Simulation summary

diamond cubic silicon, Mn$_{\mathrm{i}}$ defect, charge +2, spin 5/2, about Td symmetry, nucleus: Si with 4 Si at 2.35 to 2.43 Å and 1 Mn at 2.48 Å, 2.48 Å from the atom with the most spin, mean of 4 alike; HSE06; net spin on the atom (in its Voronoi cell) 0.056 electrons; net s spin on the atom (in its PAW sphere) -0.002 electrons; net p spin on the atom (in its PAW sphere) 0.014 electrons; net d spin on the atom (in its PAW sphere) 0.005 electrons